When Rb2LiPbBr5 (Cmc21) is calculated with r2SCAN+rVV10, the energy separation ΔE to the next valence band is 0.00 eV.

When Ga2AlAsTe3 (Cm) is calculated with r2SCAN+rVV10, the energy separation ΔE to the next valence band is 0.66 eV.